formula, space group, theory, remark, mixing enthalpy with respect to P63/mmc ThPt3 and P63/mmc ThAl3 [meV atom⁻¹]
Al5 Pt1 Th2, Amm2, MACE-MPA-0 (machine-learned potential), doubtful: the cell and its end members may not have kept one structure, -78.44